Computed values

We ran r²SCAN on Be9C3N2 (I-4m2, tetragonal) and found that its density is 2.54 g/cm^3, its energy relative to the most stable decomposition products is 72 meV per atom and its E_coh is 5.31 eV per atom.

When Ir2Ga2Ge (Pbcn) is calculated with r²SCAN, the formation energy per atom is -0.4 eV per atom.

When Hf3C2As2 (R-3m, rhombohedral) is calculated with PBEsol, the bulk modulus K is 169 GPa.

When the (110) surface of NaCu3Ga2Nb2O12 (Pn-3, cubic) is calculated with r²SCAN (remark: may be polar), the surface formation energy is 1.2 J/m2.

We ran r2SCAN+rVV10 on In3AsSe3 (Pmm2, orthorhombic) and found that its formation energy per atom is -0.6 eV per atom.

When the (111) surface of LiIrPd3CdZn2 (Cmme, orthorhombic) is calculated with r²SCAN, the surface formation energy is 1.3 J/m2.

We ran HSE06 on In9RhTe8 (R-3) and found that its calculated band gap is 0.0 eV.

We ran r²SCAN on Ta4Rh13Pt3 (P4/mmm, tetragonal) and found that its formation energy per atom is -0.5 eV per atom.

We ran r²SCAN on Ba9MnSn9Ge8 (R3m, rhombohedral) (remark: the magnetic order is undecided) and found that its net magnetic moment μ is 0.2 μB/atom.

We ran r²SCAN on Ag13Sb12O37 (R3) and found that its formation energy per atom is -1.1 eV per atom.

We ran r²SCAN on LiTa6Nb12C15S6 (P-31m) and found that its volume per atom is 13 A^3/atom.

When PdPt2Ag12Au21 (Pmmm, orthorhombic) is calculated with RPBE (remark: on (001)), the Cdl (RPBE) is 13.9 μF/cm² and the E_pzc from RPBE is 0.00 V.